Simulation summary

- α-alumina [R-3c, #167], C–O complex (C_Al–O_i), charge +2, spin 1/2, about C1 symmetry, nucleus: Al with 6 O at 1.79 to 2.10 Å, 1.93 Å from the atom with the most spin: r²SCAN on HSE06 geometries (remark: the isotropic part lacks core polarization) isotropic ²⁷Al hyperfine coupling a -13.5 MHz, axial ²⁷Al hyperfine coupling b (A∥ = a + 2b) 0.83 MHz